{"formula": "P63/mmc MoS2(0001) on R-3 Ba2BiSbO6(0001)", "xc": "r²SCAN+rVV10", "work of interfacial separation [J m⁻²]": 0.296, "closest atomic contact across the interface [Å]": 3.20, "interface dipole [eV]": 0.905}
{"formula": "junction between In0.75Al0.0625Ga0.1875As and In0.9375Ga0.0625As0.3125P0.6875, (001) orientation, at the in-plane lattice constant of InP", "xc": "HSE06+SOC", "CBM of In0.9375Ga0.0625As0.3125P0.6875 relative to In0.75Al0.0625Ga0.1875As [eV]": 0.193, "VBM of In0.75Al0.0625Ga0.1875As relative to In0.9375Ga0.0625As0.3125P0.6875 [eV]": 0.287, "calculated energy gap of In0.75Al0.0625Ga0.1875As [eV]": 0.558, "calculated energy gap of In0.9375Ga0.0625As0.3125P0.6875 [eV]": 1.04}
{"formula": "Pnma Ni2Ge(001) on top of R-3m YOF(01-12), lattice match 2", "xc": "r²SCAN+rVV10", "remark": "this method failed a lab check: work of separation", "work of interfacial separation [J m⁻²]": 1.12}
{"formula": "P4/nmm BaZrN2(001) on top of Fd-3m CoAl2O4(100)", "xc": "r²SCAN+rVV10", "closest atomic contact across the interface [Å]": 1.88, "interface dipole [eV]": -3.60}
{"formula": "P63/mmc Ti(0001) on top of I4/mmm Ba4Sb2O(001)", "xc": "r²SCAN+rVV10", "remark": "this method failed a lab check: work of separation", "work of interfacial separation [J m⁻²]": 1.38}
{"formula": "P-6m2 MoP(10-10) on top of F-43m AlAs(110)", "xc": "r²SCAN+rVV10", "remark": "this method failed a lab check: work of separation", "work of interfacial separation [J m⁻²]": 1.14}
{"formula": "Fm-3m Ag(111) on top of P-3m1 CaCd2P2(10-11), lattice match 3", "xc": "r²SCAN+rVV10 with HSE06 band edges", "remark": "this method failed a lab check: a barrier's change between two metals on one substrate", "Schottky barrier Φ_n [eV]": 0.771, "Schottky barrier Φ_p [eV]": 0.847}
{"formula": "Fm-3m Ag(111) on top of Pm-3m ThRh3(111)", "xc": "r²SCAN+rVV10", "work of interfacial separation [J m⁻²]": 2.80, "closest atomic contact across the interface [Å]": 2.82, "V_CPD [eV]": 0.527}